DFT results

| Compound | Space group | Case | Functional | Surface energy relative to the bulk and H2 molecules [J/m²] |
|---|---|---|---|---|
| Ge5Si | No. 189 | (10-11) facet, 8.8 Å film, hydrogen-capped | SevenNet-l3i5 (machine-learned potential) | 0.524 |